DFT results

At the r2SCAN meta-GGA level, the Mössbauer hyperfine parameters of 155Gd in W2YGdSi2C (Cm) shows an isomer shift against a source in SmPd3 (Gd) of 0.50 mm/s, a quadrupole coupling (Gd) of 1.92 mm/s, a field gradient Vzz (Gd) of 4.37 ×10²¹ V/m² and a field gradient's asymmetry (Gd) of 0.20.
At the r²SCAN+rVV10 level, the Mössbauer hyperfine parameters of 155Gd in ZnGdCsTeSe2 (Cmcm) shows an isomer shift against a source in SmPd3 (Gd) of 0.53 mm/s, a quadrupole coupling (Gd) of 4.34 mm/s, a field gradient Vzz (Gd) of 9.87 ×10²¹ V/m² and a field gradient's asymmetry (Gd) of 0.43.
According to r²SCAN+rVV10, the 155Gd Mössbauer spectrum of TlGdP2Se6 (P21) has an isomer shift against a source in SmPd3 (Gd) of 0.61 mm/s, a quadrupole coupling (Gd) of -2.59 mm/s, a field gradient Vzz (Gd) of -5.89 ×10²¹ V/m² and a field gradient's asymmetry (Gd) of 0.88.
According to r²SCAN+rVV10, the 155Gd Mössbauer spectrum of FrGdPo2 (R-3m) has an isomer shift against a source in SmPd3 (Gd) of 0.54 mm/s, a quadrupole coupling (Gd) of 0.31 mm/s, a field gradient Vzz (Gd) of 0.70 ×10²¹ V/m² and a field gradient's asymmetry (Gd) of 0.11.
According to r2SCAN meta-GGA, the Mössbauer hyperfine parameters of 155Gd in Ni2GdCaP2 (P6_3/mmc) has an isomer shift against a source in SmPd3 (Gd) of 0.49 mm/s, a quadrupole coupling (Gd) of -2.39 mm/s, a field gradient Vzz (Gd) of -5.43 ×10²¹ V/m² and a field gradient's asymmetry (Gd) of 0.00.
At the r2SCAN meta-GGA level, the Mössbauer hyperfine parameters of 155Gd in Rh2PaGd (P2_1/m) shows an isomer shift against a source in SmPd3 (Gd) of 0.15 mm/s, a quadrupole coupling (Gd) of 1.26 mm/s, a field gradient Vzz (Gd) of 2.86 ×10²¹ V/m² and a field gradient's asymmetry (Gd) of 0.98.
According to r2SCAN meta-GGA, the Mössbauer hyperfine parameters of 155Gd in V2AcGdO8 (I-4m2) has an isomer shift against a source in SmPd3 (Gd) of 0.66 mm/s, a quadrupole coupling (Gd) of -0.81 mm/s, a field gradient Vzz (Gd) of -1.84 ×10²¹ V/m² and a field gradient's asymmetry (Gd) of 0.00.
At the r²SCAN+rVV10 level, the Mössbauer hyperfine parameters of 155Gd in GdTeI (Pmmn) shows an isomer shift against a source in SmPd3 (Gd) of 0.54 mm/s, a quadrupole coupling (Gd) of 1.36 mm/s, a field gradient Vzz (Gd) of 3.10 ×10²¹ V/m² and a field gradient's asymmetry (Gd) of 0.12.
At the r²SCAN+rVV10 level, the Mössbauer hyperfine parameters of 155Gd in YGdCs2Te4 (P-3m1) shows an isomer shift against a source in SmPd3 (Gd) of 0.54 mm/s, a quadrupole coupling (Gd) of 0.34 mm/s, a field gradient Vzz (Gd) of 0.77 ×10²¹ V/m² and a field gradient's asymmetry (Gd) of 0.05.
At the r2SCAN meta-GGA level, the Mössbauer hyperfine parameters of 155Gd in VAlGd3S7 (P6_3) shows an isomer shift against a source in SmPd3 (Gd) of 0.59 mm/s, a quadrupole coupling (Gd) of -5.31 mm/s and a field gradient Vzz (Gd) of -12.1 ×10²¹ V/m².
At the r²SCAN+rVV10 level, the Mössbauer hyperfine parameters of 155Gd in SnGd2I2 (P-3m1) shows an isomer shift against a source in SmPd3 (Gd) of 0.56 mm/s, a quadrupole coupling (Gd) of 0.25 mm/s, a field gradient Vzz (Gd) of 0.56 ×10²¹ V/m² and a field gradient's asymmetry (Gd) of 0.00.
At the r2SCAN meta-GGA level, the Mössbauer hyperfine parameters of 155Gd in GdSO5H (P2_1/c) shows an isomer shift against a source in SmPd3 (Gd) of 0.61 mm/s, a quadrupole coupling (Gd) of 4.28 mm/s, a field gradient Vzz (Gd) of 9.73 ×10²¹ V/m² and a field gradient's asymmetry (Gd) of 0.83.
At the r2SCAN meta-GGA level, the Mössbauer hyperfine parameters of 155Gd in Sc2Gd2Si2C (I4/mmm) shows an isomer shift against a source in SmPd3 (Gd) of 0.45 mm/s, a quadrupole coupling (Gd) of -7.19 mm/s, a field gradient Vzz (Gd) of -16.3 ×10²¹ V/m² and a field gradient's asymmetry (Gd) of 0.01.
At the r2SCAN meta-GGA level, the Mössbauer hyperfine parameters of 155Gd in YGdCF2 (P3m1) shows an isomer shift against a source in SmPd3 (Gd) of 0.46 mm/s, a quadrupole coupling (Gd) of 2.64 mm/s, a field gradient Vzz (Gd) of 6.01 ×10²¹ V/m² and a field gradient's asymmetry (Gd) of 0.01.
According to r2SCAN meta-GGA, the Mössbauer hyperfine parameters of 155Gd in TaGdBa2O6 (Fm-3m) has an isomer shift against a source in SmPd3 (Gd) of 0.43 mm/s and a quadrupole coupling (Gd) of 0.00 mm/s.
At the r²SCAN+rVV10 level, the Mössbauer hyperfine parameters of 155Gd in C14H32Gd2O28 (P-1) shows an isomer shift against a source in SmPd3 (Gd) of 0.58 mm/s, a quadrupole coupling (Gd) of -3.72 mm/s, a field gradient Vzz (Gd) of -8.44 ×10²¹ V/m² and a field gradient's asymmetry (Gd) of 0.39.
At the r2SCAN meta-GGA level, the 155Gd Mössbauer spectrum of Gd2NF3 (Ibam) shows an isomer shift against a source in SmPd3 (Gd) of 0.52 mm/s, a quadrupole coupling (Gd) of -8.46 mm/s, a field gradient Vzz (Gd) of -19.2 ×10²¹ V/m² and a field gradient's asymmetry (Gd) of 0.16.
According to r2SCAN meta-GGA, the 155Gd Mössbauer spectrum of GdPt (Pnma) has an isomer shift against a source in SmPd3 (Gd) of 0.15 mm/s, a quadrupole coupling (Gd) of 3.26 mm/s, a field gradient Vzz (Gd) of 7.41 ×10²¹ V/m² and a field gradient's asymmetry (Gd) of 0.82.
At the r2SCAN meta-GGA level, the Mössbauer hyperfine parameters of 155Gd in Bi2GdO4I (P4/mmm) shows an isomer shift against a source in SmPd3 (Gd) of 0.54 mm/s, a quadrupole coupling (Gd) of -2.16 mm/s, a field gradient Vzz (Gd) of -4.92 ×10²¹ V/m² and a field gradient's asymmetry (Gd) of 0.00.
According to r2SCAN meta-GGA, the 155Gd Mössbauer spectrum of Gd3Mg3AuTl2 (P-62m) has an isomer shift against a source in SmPd3 (Gd) of 0.42 mm/s, a quadrupole coupling (Gd) of -3.20 mm/s and a field gradient Vzz (Gd) of -7.27 ×10²¹ V/m².
At the r2SCAN meta-GGA level, the Mössbauer hyperfine parameters of 155Gd in Ga4NiGd (Cmcm) shows an isomer shift against a source in SmPd3 (Gd) of 0.59 mm/s, a quadrupole coupling (Gd) of 3.78 mm/s, a field gradient Vzz (Gd) of 8.60 ×10²¹ V/m² and a field gradient's asymmetry (Gd) of 0.10.
According to r2SCAN meta-GGA, the Mössbauer hyperfine parameters of 155Gd in GdNa2F6 (P321) has an isomer shift against a source in SmPd3 (Gd) of 0.56 mm/s, a quadrupole coupling (Gd) of -1.05 mm/s, a field gradient Vzz (Gd) of -2.39 ×10²¹ V/m² and a field gradient's asymmetry (Gd) of 0.00.
According to r²SCAN+rVV10, the Mössbauer hyperfine parameters of 155Gd in 1T-Gd2CCl2 has an isomer shift against a source in SmPd3 (Gd) of 0.44 mm/s, a quadrupole coupling (Gd) of 0.69 mm/s, a field gradient Vzz (Gd) of 1.56 ×10²¹ V/m² and a field gradient's asymmetry (Gd) of 0.25.
At the r²SCAN+rVV10 level, the Mössbauer hyperfine parameters of 155Gd in GdN3O9 (P2_1/c) shows an isomer shift against a source in SmPd3 (Gd) of 0.63 mm/s, a quadrupole coupling (Gd) of -2.89 mm/s, a field gradient Vzz (Gd) of -6.56 ×10²¹ V/m² and a field gradient's asymmetry (Gd) of 0.67.
According to r2SCAN meta-GGA, the Mössbauer hyperfine parameters of 155Gd in PtRu2Mg3Y2Gd (Amm2) has an isomer shift against a source in SmPd3 (Gd) of 0.13 mm/s, a quadrupole coupling (Gd) of 1.51 mm/s, a field gradient Vzz (Gd) of 3.43 ×10²¹ V/m² and a field gradient's asymmetry (Gd) of 0.04.
According to r2SCAN meta-GGA, the Mössbauer hyperfine parameters of 155Gd in Ir3Ru2Gd2B4 (Fmmm) has an isomer shift against a source in SmPd3 (Gd) of 0.41 mm/s, a quadrupole coupling (Gd) of -7.67 mm/s, a field gradient Vzz (Gd) of -17.4 ×10²¹ V/m² and a field gradient's asymmetry (Gd) of 0.91.
At the r2SCAN meta-GGA level, the 155Gd Mössbauer spectrum of KGdCoO3 (Cmcm) shows an isomer shift against a source in SmPd3 (Gd) of 0.51 mm/s, a quadrupole coupling (Gd) of 9.65 mm/s, a field gradient Vzz (Gd) of 21.9 ×10²¹ V/m² and a field gradient's asymmetry (Gd) of 0.79.
At the r2SCAN meta-GGA level, the Mössbauer hyperfine parameters of 155Gd in Sn2CdGd (P4/mmm) shows an isomer shift against a source in SmPd3 (Gd) of 0.63 mm/s, a quadrupole coupling (Gd) of -0.76 mm/s, a field gradient Vzz (Gd) of -1.74 ×10²¹ V/m² and a field gradient's asymmetry (Gd) of 0.00.
According to r2SCAN meta-GGA, the 155Gd Mössbauer spectrum of Gd3Mg3HgIn2 (P-62m) has an isomer shift against a source in SmPd3 (Gd) of 0.43 mm/s.
According to r2SCAN meta-GGA, the Mössbauer hyperfine parameters of 155Gd in GdSeO3Cl (Pnma) has an isomer shift against a source in SmPd3 (Gd) of 0.55 mm/s, a quadrupole coupling (Gd) of -4.76 mm/s, a field gradient Vzz (Gd) of -10.8 ×10²¹ V/m² and a field gradient's asymmetry (Gd) of 0.50.
At the r2SCAN meta-GGA level, the Mössbauer hyperfine parameters of 155Gd in GdK2F6 (P-62m) shows an isomer shift against a source in SmPd3 (Gd) of 0.58 mm/s, a quadrupole coupling (Gd) of -1.95 mm/s and a field gradient Vzz (Gd) of -4.44 ×10²¹ V/m².
At the r2SCAN meta-GGA level, the Mössbauer hyperfine parameters of 155Gd in CrGdS3 (Pnma) shows an isomer shift against a source in SmPd3 (Gd) of 0.62 mm/s, a quadrupole coupling (Gd) of -0.88 mm/s, a field gradient Vzz (Gd) of -2.00 ×10²¹ V/m² and a field gradient's asymmetry (Gd) of 0.21.